compound	symmetry	system	theory	remark	result
zinc-blende SiGe	F-43m	interstitial Mn, an ordered alloy, charge 0, spin 3/2, about C3v symmetry, nucleus: Si with 4 Ge at 2.38 to 2.43 Å and 1 Mn at 2.53 Å, 2.53 Å from the atom with the most spin	HSE06	the ground state is unsure	local spin population from Voronoi analysis 0.012 electrons; l = 0 projected spin population in the atom's PAW sphere -0.002 electrons; site-projected net spin of p character (PAW sphere) 0.005 electrons; d-orbital spin population in the atom's PAW sphere 0.001 electrons
Si(001) with an overlayer of SiO2	-	Si atom (bonded to 1 H at 1.45 Å, 1 O at 1.66 Å and 2 Si at 2.34 to 2.36 Å; bonded to the added H; 0.7 Å into the Si from the interface) at a regular Si-Si bond with added 2 H (charge 0; 1.2 Å into the amorphous SiO2 from the interface) in a stack	PBEsol ΔSCF on HSE06 geometries	atoms' shifts narrowly missed their lab check; one small model of the interface; the frozen core made Si's shifts 12% too large in test molecules	Si 2p XPS chemical shift from the mean binding energy inside the defect-free silicon 0.82 eV; initial-state contribution to the Si 2p core-level shift relative to the mean line position inside the defect-free Si 0.27 eV; contribution of final-state effects to ΔEB(Si 2p), measured from the mean EB inside the Si without the defect 0.55 eV
a single F adatom on Ag(110)	-	-	transition-state theory on PBEsol with r2SCAN+rVV10's prefactor	the same calculation in r2SCAN+rVV10 missed its lab check on barriers	jump rate per path along the easiest diffusion direction at 25 °C 1.3e+11 s⁻¹
cubic RhAl	Pm-3m	Br hopping between interstitial positions, at the highest saddle for diffusion in three dimensions, Br next to 4 Al and 2 Rh	r2SCAN	rough, from a coarse k-mesh	relaxation volume 34.6 Å^3
α-cristobalite SiO2(101) with 4.9 single silanols per nm²	-	reaction O-Ni(C5H5)* + HCOOH → O-Ni(O2CH)* + CpH (co-reactant's ligand exchange; following O-H* + NiCp2 → O-Ni(C5H5)* + CpH; the grafted Ni is bonded to one O of the surface), 1.63 nm² cell	ωB97M-V//r2SCAN+rVV10	r2SCAN+rVV10 missed its lab check on barriers; a barrierless path may exist; a higher saddle may lie on the way; a spin crossing wasn't calculated	activation barrier relative to the adsorbed state 1.45 eV; transition-state energy relative to the separated reactants 0.54 eV; reverse activation energy from the adsorbed products 0.69 eV
Al(CH3)2F* dissociation into Al(CH3)F* and CH3* on Pt(111)	-	-	RPBE//rev-vdW-DF2	this method puts whole depositions too far uphill; a bond is so stretched that an adsorbate may be little more than its pieces	reaction energy relative to isolated adsorbed species, without coadsorbate interactions -0.56 eV
otherwise H-covered 3C-SiC(001)-2×1	-	reaction BH3(g) → BH2* + H* (dissociative adsorption) at the two atoms of one dimer (bare Si and bare Si), 1.52 nm² cell	rev-vdW-DF2//r2SCAN+rVV10	not checked against measurements	energy of adsorption before reaction, with negative values for bound states -1.70 eV; reaction energy with the separated reactants as the zero of energy, to the product -3.30 eV
cubic ZrN	Fm-3m	Zr-site Cd (Cd_Zr), rich limits set by the pure elements or spontaneous vacancies, ignoring other compounds	RPBE on r2SCAN geometries	not checked against measurements	solution energy of Cd under Zr-rich conditions, relative to bulk Cd 4.19 eV; solution energy of Cd under N-rich conditions, relative to bulk Cd 2.22 eV
a single Ni adatom on Mo(100)	-	-	transition-state theory on RPBE with PBEsol's prefactor	the same calculation in r2SCAN+rVV10 missed its lab check on barriers; probably depends on the cell's size; the prefactor is assumed, and may be tenfold off	Γex per path for adatom exchange with a surface atom at 25 °C 8.1e-06 s⁻¹; Γex per path for adatom exchange with a surface atom at 100 °C 0.028 s⁻¹; Γex per path for adatom exchange with a surface atom at 250 °C 320 s⁻¹; Γex per path for adatom exchange with a surface atom at 400 °C 55000 s⁻¹
bare monoclinic HfO2(001)	-	F atom (bonded to 2 Hf of the surface; F-surface Hf 2.05 to 2.19 Å) of reacted ClF3 (split into ClF (on O) and 2 × F (on Hf)), coverage 0.95 per nm²	r2SCAN ΔSCF on r2SCAN+rVV10 geometries	its lab check passed, but had no case like this; the surface is metastable, as it has a lower form; other products may be lower	F 1s binding energy (referenced to the vacuum level of the adsorbate-free surface, calibrated to one measured line) 691.20 eV
zinc-blende GaP	-	Ga-site Rh (Rh_Ga), net spin 2 μB at charge 0 and 3 μB at charge -1, in a metastable form at charge 0	r2SCAN	this method missed its lab check	(-1/0) defect level above the top of the valence band 0.78 eV; (-1/0) defect level below the bottom of the conduction band 1.07 eV
Ti2AlC	P63/mmc	He trapped at a vacancy of Ti	PBEsol on rescaled r2SCAN geometries	not checked against measurements; the lone vacancy reconstructs, with one Al atom moved from its own site to a site of Ti	base-10 logarithm of the number of vacancies per host atom needed to bind half of the helium atoms at 100 °C -25.4; base-10 logarithm of the number of vacancies per host atom needed to bind half of the helium atoms at 400 °C -14.4; base-10 logarithm of the number of vacancies per host atom needed to bind half of the helium atoms at 800 °C -9.2